Compound & Symmetry & System & Method & Remark & Result \\
\hline
gaseous BCl2(NMe2) & - & - & PBE0-D3(BJ) & - & B-Cl distance (centre to ligand) 1.769 Å; B-N distance (centre to ligand) 1.387 Å; intrinsic atomic orbital charge on the central B 0.22 e; Bader charge on the central B 2.11 e \\
the gas-phase abstraction Al(CH3CH(CH3)O)(CH3)2 + CH3 → Al(CH3C(CH3)O)(CH3)2 + CH4 & - & - & transition-state theory with Eckart tunneling on ωB97M-V//ωB97X-D3(BJ) & - & log10 of the reaction probability per collision (100 °C, high-pressure limit) -8.2; log10 of the reaction probability per collision (200 °C, high-pressure limit) -7.4; log10 of the reaction probability per collision (300 °C, high-pressure limit) -6.8; log10 of the reaction probability per collision (400 °C, high-pressure limit) -6.4 \\
an isolated pair of neutral Sc and Lu atoms & - & lowest electronic state found, relative to the separate atoms & scalar-relativistic MP2 & not checked against measurements & interaction energy (2.2 Å apart) 0.066 eV \\
free-standing (100) film of 3 cation layers cut from body-centred tetragonal (P42/mnm) GaN & - & indices in the a, b, c = 5.5, 5.5, 3.2 Å setting, adsorbate-free & HSE06 on r²SCAN+rVV10 geometries & not checked against measurements & surface energy (mean of both faces) 1.2 J/m2; energy relative to the bulk wurtzite (P63mc) phase 528.3 meV per cation; energy of the crystal that it was cut from relative to the bulk wurtzite (P63mc) phase 103.4 meV per cation; magnitude of the difference between its faces' vacuum levels 0.00 eV \\
gaseous CoCp(CNMe) & - & name: (cyclopentadienyl)(methyl isocyanide)cobalt & ωB97M-V without VV10//ωB97X-D3(BJ) & - & dipole moment 5.38 D \\
gas-phase silylation reaction Co(CH$_{2}$CHCH$_{2}$)(CO)$_{3}$ + Si$_{2}$H$_{6}$ → Co(SiH$_{3}$)(CO)$_{3}$ + SiH$_{3}$CH$_{2}$CHCH$_{2}$ & - & - & ωB97X-D3(BJ) & - & activation entropy at 298 K and 1 bar (from separated reactants, singlet path) -170.5 J/(mol K); zero-point contribution to the activation enthalpy (from separated reactants, singlet path) 7.3 kJ/mol \\
BaHg$_{2}$Tl$_{2}$ & P4$_{2}$/mnm, #136 & r2SCAN lattice parameters and atomic positions & PBEsol + Boltzmann transport with a constant mean free path & the same calculation in r2SCAN missed its lab check; the mean Hall coefficient's sign depends on the scattering that is assumed & ordinary weak-field Hall coefficient at 295 K (negative if electron-like) (field along a) -4.43 ×10⁻¹⁰ m³/C; ordinary weak-field Hall coefficient at 295 K (negative if electron-like) (field along c) 5.66 ×10⁻¹⁰ m³/C; ordinary weak-field Hall coefficient at 295 K (negative if electron-like) (averaged over directions) -1.06 ×10⁻¹⁰ m³/C \\
aqueous cleavage of the Si-O bond of SiF3-OAs(OH)2 (a cluster model of arsenic-doped oxide) by F⁻ & - & 3 additional explicit water molecules, 1 M etchant, associative mechanism & ωB97M-V/C-PCM//B3LYP-D4 & this method missed its lab check & Gibbs energy of the reactant complex relative to the separated reactants (25 °C) 9.6 kJ/mol; Gibbs energy of the first transition state relative to the separated reactants (Si-F forms, 25 °C) 11.8 kJ/mol; Gibbs energy of the first intermediate relative to the separated reactants (adduct, 25 °C) -47.0 kJ/mol; Gibbs energy of the second transition state relative to the separated reactants (Si-O forms, 25 °C) -21.5 kJ/mol; Gibbs energy of the second intermediate relative to the separated reactants (adduct, 25 °C) -38.8 kJ/mol; Gibbs energy of the third transition state relative to the separated reactants (3 H transfers, 25 °C) -0.8 kJ/mol \\
single Sc-for-Al substitution 2.5 Å deep in the Al/Sc-terminated Al$_{3}$Sc(111) slab & - & - & BEEF-vdW on rescaled rev-vdW-DF2 geometries & the same calculation in rev-vdW-DF2 missed its lab check on pure metals & substitution energy (Sc taken from solid Sc, Al returned to solid Al) 0.68 eV; segregation energy (from the like site 4.9 Å deep, negative if this site is favored) -0.10 eV \\
α-cristobalite SiO$_{2}$(101) slab with single (Q3) silanols at a coverage of 4.9 nm⁻² & - & C atom (in C4H13N2Sn; bonded to 3 H and N; one of 4 alike) of the adsorbed product of the step O-Sn(NMe2)3* → O-SnH(NMe2)2* + MeN=CH2 (earlier: Sn(NMe2)4 binds at O-H and loses NMe2 as HNMe2), adsorbate coverage of 0.61 per nm² & r²SCAN ΔSCF on r²SCAN+rVV10 geometries & not checked against measurements; the product may have lower forms & core-level C 1s binding-energy shift (relative to C bonded to 3 H and N in gaseous Sn(NMe2)4) 0.65 eV; initial-state part of the C 1s shift (relative to C bonded to 3 H and N in gaseous Sn(NMe2)4) 1.18 eV; final-state (screening) part of the C 1s shift (relative to C bonded to 3 H and N in gaseous Sn(NMe2)4) -0.53 eV \\
an isolated pair of neutral Sc and Pb atoms & - & lowest electronic state found, relative to the separate atoms & scalar-relativistic CCSD(T) & not checked against measurements; lacks spin-orbit coupling, which matters here & interaction energy (1 Å apart) 193.2 eV; interaction energy (1.1 Å apart) 130.1 eV; interaction energy (1.2 Å apart) 88.88 eV; interaction energy (1.3 Å apart) 60.99 eV; interaction energy (1.4 Å apart) 41.92 eV; interaction energy (1.5 Å apart) 28.38 eV \\
a-InGaO (In:Ga = 1:2) & - & O atom (bonded to 2 In and 2 Ga; 2.99 Å from the defect) at interstitial H (charge -1; as a hydroxyl; nearest metals In at 2.6 Å, In at 2.7 Å, Ga at 2.9 Å, Ga at 3.0 Å and Ga at 3.2 Å) & r2SCAN & such values missed their lab check; a learned potential made the glass; metals trap two of the electrons, and in HSE06 such forms are almost never as stable as charge +1; includes a lasting rearrangement of the glass & quadrupole coupling C_Q of ¹⁷O -1.08 MHz; field-gradient asymmetry η 0.81 \\
Al-terminated γ-TiAl(110) with one Al atom replaced by Ru at a depth of 5.5 Å & - & reference cell for Miller indices: 4 atoms & RPBE on rescaled rev-vdW-DF2 geometries & the same calculation in rev-vdW-DF2 missed its lab check on pure metals & substitution energy (Ru taken from solid Ru, Al returned to solid Al) -0.20 eV \\
gaseous Mn(MeCp)(CO)2 & - & name: dicarbonyl(methylcyclopentadienyl)manganese & ωB97M-V//ωB97X-D3(BJ) & a ground state's spin is unsure & adiabatic ionization energy 6.45 eV \\
polar orthorhombic (Pca21) ZrO2 with Ti on 3.12% of the cation sites & - & stress-free, one quasi-random Zr31TiO64 cell & r²SCAN+rVV10 & not checked against measurements & Hill bulk modulus 199 GPa; Hill shear modulus 107 GPa \\
clean Mo(110) surface & - & tricarbonyl(trimethylenemethane)ruthenium adsorbed on a full inhibitor layer of (dimethylamino)trimethylsilane (bound by SiMe3(NMe2) → SiC5H14N* + ½ H2; 2.0 per nm²), less one molecule per cell,, surface cell area 1.54 nm² & transition-state theory on optB88-vdW//r²SCAN+rVV10 & not checked against measurements; the adsorbed molecule has taken so much charge that it has all but reacted; with estimated vibrations & Arrhenius activation energy of molecular desorption (250 °C) 5.06 eV; log10 of the rate constant of molecular desorption in s⁻¹ (150 °C) -40.4; log10 of the rate constant of molecular desorption in s⁻¹ (250 °C) -28.9; log10 of the rate constant of molecular desorption in s⁻¹ (350 °C) -21.1 \\